Calculated properties

We ran transition-state theory on r2SCAN+rVV10 (no better than guessing on published processes) on the initial uptake of MoOF4 with no inhibitor on bare Mo(110) surface versus the β-Si3N4(0001) surface with 6.0 OH per nm² and 6.0 NH per nm² (precursor pressure at the surface 10 Pa) (remark: this method missed its lab check on sticking probabilities; first steps on ideal surfaces, not a film's selectivity; the slab has a lower form; this approach missed its lab check on selectivity; uptake on Mo(110) may be too high; uptake on hydroxylated Si3N4 is rough) and found that its log10 of the uptake rate on Mo(110) over that on hydroxylated Si3N4 (250 °C) is 4.8, its log10 of the uptake rate on Mo(110) over that on hydroxylated Si3N4 (400 °C) is 4.5 and its log10 of the uptake rate on Mo(110) over that on hydroxylated Si3N4 (550 °C) is 4.3.